First-principles data

Compound	Symmetry	Case	Method	Result
ordered In<sub>0.4</sub>Ga<sub>0.4</sub>Al<sub>0.2</sub>Sb	R3m	-	BEEF-vdW	volume per atom 33.3 Å3/atom
ordered LiMg<sub>0.5</sub>Zn<sub>0.5</sub>N	R3m	-	PET-OMat-S (machine-learned potential)	E<sub>form</sub> -0.51 eV per atom
LaW<sub>2</sub>Ge<sub>2</sub>C	P4/mmm	-	GGA-PBEsol	volume per atom 16.6 Å3/atom
ordered Hf<sub>0.75</sub>Zr<sub>0.25</sub>VGe	I4mm	-	r²SCAN	DOS within ~0.4 eV of E<sub>F</sub> 0.431 states/eV per atom; highest Gamma-point phonon wavenumber of the calculated cell 321.1 1/cm; ΔH<sub>mix</sub> relative to HfVGe (P4/nmm) and ZrVGe (P4/nmm) 0.668 meV per atom
Ti<sub>3</sub>C<sub>2</sub>N	P-3m1	-	r²SCAN	minimum optical phonon frequency ω<sub>min</sub> at the Γ point (imaginary modes negative) 182.3 1/cm
gallium niobate (GaNbO<sub>4</sub>)	C2/m	biaxially strained by -1.5% in the (001) plane	GGA-PBEsol	static dielectric constant κ 14.6
Sr<sub>2</sub>LuAgF<sub>8</sub>	I4/mmm	-	r²SCAN	E<sub>form</sub> -3.76 eV per atom
TiGe	P6<sub>3</sub>/mmc	-	HISS	DOS within ~0.2 eV of E<sub>F</sub> 0.243 states/eV per atom; average Fermi velocity 5.001 10⁵ m/s